amorphous SiO2 surface with 1.4 free OH/nm², etch step (*O)Si(OH)3 + H2O(g) → *OH + Si(OH)4(g) (H2O breaking the last Si-O back bond; once the site has reacted with 2 H2O), Si site, reactant r(Si-O) = 1.61, 1.63, 1.63, 1.63 Å, rupture of the 1.63 Å bond, A_cell = 1.45 nm² by HSE06-D3(BJ)//r2SCAN+rVV10 (remark: one patch of a glass that a learned potential made; one site of one small amorphous model; the reference surface relaxed to a lower form; the surface is metastable, as it has a lower form) -> calculated Eg of the thin slab before reaction, surface states included 6.90 eV, vacuum-aligned HOMO level of the starting slab -8.82 eV, energy of the lowest unoccupied state of the initial slab, referenced to vacuum -1.91 eV, calculated transition-state bandgap of the thin slab with surface states 6.88 eV, calculated thin-slab band gap including surface states after the reaction step and removal of any gaseous product 6.79 eV, highest occupied eigenvalue of the reacted slab, referenced to the vacuum level, with no gas-phase products present -8.38 eV
otherwise H-passivated Si(001)-(2 × 1) surface, reaction Ge2H5* + H* → GeH2* + GeH4(g) (elimination from an adsorbed fragment; the group's GeH3 leaves with the other site's H, and its Ge atom bonds to that site) at the two atoms of one dimer (Ge-Ge2H5 and Ge-H), 2.36 nm² supercell by HSE06-D3(BJ)//r2SCAN+rVV10 (remark: its k-points omit Γ, so the gap may be too wide) -> calculated thin-slab Eg including surface states prior to reaction 2.42 eV, vacuum-referenced highest occupied level of the unreacted slab -5.60 eV, E_LUMO of the slab vs. vacuum (before the step) -3.18 eV
NH2/H-terminated AlN(10-10) (one NH2 per surface Al, one H per surface N), reaction N-H* + AlH3(NMe3) → N-AlH2(NMe3)* + H2 (first ligand exchange), 0.93 nm² supercell by HSE06-D3(BJ)//r2SCAN+rVV10 -> calculated thin-slab Eg including surface states prior to reaction 4.89 eV, vacuum-referenced highest occupied level of the unreacted slab -5.95 eV, E_LUMO of the slab vs. vacuum (before the step) -1.06 eV